Computed values

a Si dangling bond (backed by three Si) near the interface of SiO2 on Si(001) (model 3), 0.8 Å into the Si from interface 2, total charge 0, reaction: Si• + HF → Si-F + H | RPBE (remark: one path at one site in one model; the released atom ends up bonded, not free; the products have a lower arrangement; not checked against measurements) | formation energy of the final state from the neutral dangling bond and gas-phase HF: 0.13 eV